First-principles data

r2SCAN predicts that BaYZn2Ge2 (P-3m1) has a plasma energy of 3.14 eV, a Fermi-surface rms average of v_F of 3.78 ×10⁵ m/s, a ρλ of 20.7 ×10⁻¹⁶ Ω m², a plasma frequency along the direction where it is lowest of 1.78 eV, an ω_p,max of 3.63 eV and a ρλ product along the best axis of 16.2 ×10⁻¹⁶ Ω m².
r2SCAN gives CrMn2CoN (#123) a plasma energy of 3.53 eV, a Fermi-surface rms average of v_F of 3.34 ×10⁵ m/s, a ρλ of 15.4 ×10⁻¹⁶ Ω m², a plasma frequency along the direction where it is lowest of 2.86 eV, an ω_p,max of 3.83 eV and a ρλ product along the best axis of 13.4 ×10⁻¹⁶ Ω m².
r2SCAN gives YZrP (#139) a plasma energy of 3.68 eV, a Fermi-surface rms average of v_F of 4.05 ×10⁵ m/s, a ρλ of 16.4 ×10⁻¹⁶ Ω m², a plasma frequency along the direction where it is lowest of 2.44 eV, an ω_p,max of 4.17 eV and a ρλ product along the best axis of 13.3 ×10⁻¹⁶ Ω m².
r2SCAN predicts that TaCo4Ir (#216) has a plasma energy of 3.16 eV, a Fermi-surface rms average of v_F of 2.27 ×10⁵ m/s, a ρλ of 14.1 ×10⁻¹⁶ Ω m² and a spin polarization of the current of 48 %.